First-principles data

When a neutral Ga vacancy in Sc3RhGa2 (space group P4/mmm) (24-atom cell) is calculated with DFT (PBEsol), the mean density of states in a window of roughly ±0.4 eV centred on EF is 0.555 states/eV per atom.
When the neutral point defect F(i) in Cs5Br3I2 (space group No. 12) (relative to the pure elements, supercell of 30 atoms) is calculated with SevenNet-0 (machine-learned potential) (remark: doubtful: it relaxed to a cell whose proportions differ from the given one's by over 8%), the formation enthalpy is -2.67 eV.
When the (110) surface of Y2Pd2Cu3 (space group C2/m) (7.7 Å film) is calculated with DFT (r2SCAN), the work function Φ is 3.20 eV.
When a (001) slab of PdAu4Ag4 (space group No. 139) (4.0-Å-thick slab) is calculated with optPBE-vdW (remark: doubtful: the k-mesh, or the interpolation on it, may be too coarse), the mean density of states in a window of roughly ±0.2 eV centred on EF is 0.343 states/eV per atom.
When a (100) slab of Mg3MoN4 (space group No. 12) (9.0-Å-thick slab) is calculated with hybrid DFT (HSE06), the valence band maximum below the vacuum level is 5.46 eV.
We ran MACE-MPA-0 (machine-learned potential) on La3CrO (space group No. 221) and found that its polycrystalline longitudinal sound velocity is 3.531 km/s, its S-wave velocity of the polycrystalline material is 1.807 km/s and its Debye characteristic temperature from elastic data is 201.8 K.
When a (010) slab of SrCaMgP2 (space group No. 36) (8.2-Å-thick slab) is calculated with DFT (r2SCAN), the E_vac − E_CBM is 1.65 eV.
When CdPtGe (space group No. 62) is calculated with r2SCAN+rVV10, the mean density of states in a window of roughly ±0.4 eV centred on EF is 0.309 states/eV per atom.
We ran rMS-RPBEl on the neutral point defect V(Mg) (site 2 of 5) in Mg15Mn (space group No. 187) (Mg-rich environment, 48 atoms per supercell) (remark: doubtful: it includes the strain energy of another functional's geometry) and found that its formation enthalpy is 0.70 eV.
We ran optPBE-vdW on a neutral Mg-on-Ga antisite (14-fold site) in MgRu4FeGa2 (space group P4/mmm) (32-atom cell) (remark: not the ground state) and found that its mean density of states in a window of roughly ±0.4 eV centred on EF is 0.864 states/eV per atom, its spin polarization around the Fermi energy is 6.04 %, its total magnetic moment per cell is 9.105 Bohr magnetons and its largest local spin magnetic moment μ_spin is 2.249 Bohr magnetons.
We ran hybrid DFT (HSE06) on the (100) surface of CaYAgS3 (space group P21/m) (14.6 Å film) and found that its calculated min. direct gap is 1.843 eV.
When the neutral point defect V(N) (site 4 of 4) in Hf4Zr3N7 (space group No. 12) (42-site supercell) is calculated with N12, the mean density of states in a window of roughly ±0.4 eV centred on EF is 0.346 states/eV per atom.